The (100) surface of TiV2Mn (space group Immm) (8.8 Å film) was studied in DFT-PBEsol, where its magnetic moment per atom equals 0.30 μB per atom.
Within DFT-PBEsol, the Sc_Cr defect in rhombohedral MgCrO3 (space group R-3, No. 148) (site fraction 1/8) is found to have an average DOS within approximately ±0.4 eV of the Fermi level of 0.473 states/eV per atom, a spin polarization around the Fermi energy of 100 %, a total spin moment m_s of the cell of 13 μB and a maximum atom-resolved spin moment of 1.681 μB.
Within DFT-PBEsol, a (100)-oriented film of RuCuAl4 (thickness of about 12 Å, with substitution of the outermost Al by Ga) is found to have an electron work function of 4.33 eV.
The (110) surface of Na5Cl4Br (space group C2/m) (7.6 Å film) was studied in r2SCAN+D4, where its electron affinity χ equals 1.63 eV.